Simulation summary

When S substituting for Co at the coincidence interface of B20 CoSi(001) with Ta-terminated WC-type TaN(0001) (substituting for Co 0.5 Å from the interface plane, one solute atom per 1.54 nm², matched at 8:21 surface cells, rotated by 0°, TaN strained by -0.5% and -1.5%) is calculated with r2SCAN (remark: not checked against measurements; an idealized interface, with no sites tried inside the TaN; r2SCAN probably overstates its magnetism; the host has moments that may be an artifact; the interface was relaxed in a higher electronic state; the solute relaxes over 1 Å off that site), the ΔE_seg from a substitutional site in bulk CoSi (negative = attractive) is -2.77 eV.
When C substituting for Si at the coincidence interface of B20 CoSi(001) with bcc Ta(110) (one solute atom per 1.15 nm², matched at 6:15 surface cells, rotated by 1°, Ta strained by 2.7% and -3.2%) is calculated with RPBE (remark: not checked against measurements; an idealized interface, with no sites tried inside the Ta; a lower structure may exist; a lower, rearranged form isn't counted; the interface was relaxed in a higher electronic state), the solute binding energy at the most stable site relative to a substitutional site in bulk CoSi, negative if bound is -2.68 eV.